Compound & System & Method & Remark & Quadrupole coupling C_Q of ⁶⁷Zn [MHz] \\
\hline
amorphous InGaZnO4 of low density (5.53 g/cm³) & Zn atom (bonded to 4 O; 3.43 Å from the defect) at an O vacancy (charge 0; the missing O was bonded to 1 In, 1 Ga and 1 Zn; nearest metals Zn at 1.4 Å, Ga at 1.7 Å, In at 1.9 Å, Zn at 2.8 Å and Zn at 3.4 Å) & LAK on r²SCAN geometries & such values missed their lab check; a learned potential made the glass; the sign means little, as η is near 1 & 21.6 \\